Computed values

Measurements on MgO (Fm-3m) find a formation enthalpy of -601.6 kJ/mol. We ran rev-vdW-DF2 on rock-salt magnesium oxide and found that its formation energy is -2.90 eV per atom.